{"compound": "SSe7Sn3Ti", "space_group": "Pm", "system": "Sb substituting for Se (SbSe) (site 3 of 7), 1 in 14", "method": "N12", "remark": "doubtful: it includes the strain energy of another functional's geometry", "substitution energy E_sub [eV]": 0.7}
{"compound": "Pt3S2Se4", "system": "Cl substituting for Se (ClSe) (site 1 of 2) in a sheet, 1 in 12", "method": "PET-OMat-S (machine-learned potential)", "substitution energy E_sub [eV]": 0.1}
{"compound": "O2SbSc2", "space_group": "I4/mmm", "system": "Mo substituting for Sb (MoSb), 1 in 5", "method": "r²SCAN", "substitution energy E_sub [eV]": 2.5}
{"compound": "Sc5In2Al", "space_group": "Fmmm", "system": "Si substituting for Al, 1 in 4", "method": "HSE", "substitution energy E_sub [eV]": -0.2}
{"compound": "CdHg2S2Se", "space_group": "Cmc2_1", "system": "Cl substituting for Se (ClSe), 1 in 6", "method": "r2SCAN+D3(BJ)", "substitution energy E_sub [eV]": -0.2}
{"compound": "ordered SnSe0.25Te0.75", "space_group": "Cmmm", "system": "P substituting for Se (PSe), 1 in 4", "method": "HSE", "remark": "doubtful", "substitution energy E_sub [eV]": 1.2}
{"compound": "ordered LaIr2As0.5P1.5", "space_group": "P-4m2", "system": "Pb substituting for As (PbAs), 1 in 4", "method": "PET-OMAD-S (machine-learned potential)", "substitution energy E_sub [eV]": 2.5}
{"compound": "aluminium diboride (AlB2)", "space_group": "P6/mmm", "system": "Zn substituting for Al (ZnAl), 1 in 8", "method": "HSE", "remark": "doubtful: it includes the strain energy of another functional's geometry", "substitution energy E_sub [eV]": 0.6}
{"compound": "Ag2CaSn", "space_group": "Pmmn", "system": "Hf substituting for Ca (HfCa), 1 in 8", "method": "N12", "remark": "doubtful: it includes the strain energy of another functional's geometry", "substitution energy E_sub [eV]": 1.1}
{"compound": "CaITeTl", "system": "Br substituting for I (BrI) in a sheet, 1 in 9", "method": "GGA-PBEsol", "substitution energy E_sub [eV]": -0.5}
{"compound": "GeNZr3", "space_group": "Cmcm", "system": "C substituting for N (CN), 1 in 6", "method": "LDA", "remark": "doubtful: it includes the strain energy of another functional's geometry", "substitution energy E_sub [eV]": 2.7}
{"compound": "LaAl4", "space_group": "Immm", "system": "Hf substituting for La, 1 in 5", "method": "optB86b-vdW", "remark": "doubtful: it includes the strain energy of another functional's geometry", "substitution energy E_sub [eV]": 2.6}
{"compound": "S4V5", "space_group": "I4/m", "system": "Na substituting for vanadium (Na_V) (7-fold site), 1 in 15", "method": "GGA-PBEsol", "substitution energy E_sub [eV]": 2.1}
{"compound": "β-niobium hemicarbide", "system": "Sn substituting for Nb (SnNb), 1 in 18", "method": "GGA-PBEsol", "substitution energy E_sub [eV]": 3.0}
{"compound": "tin ditelluride (SnTe2)", "space_group": "P6_3mc", "system": "Al substituting for Sn (AlSn), 1 in 8", "method": "rVV10", "substitution energy E_sub [eV]": -0.2}
{"compound": "BaFS", "space_group": "C2/m", "system": "Cs substituting for Ba (CsBa), 1 in 8", "method": "r²SCAN", "substitution energy E_sub [eV]": 3.6}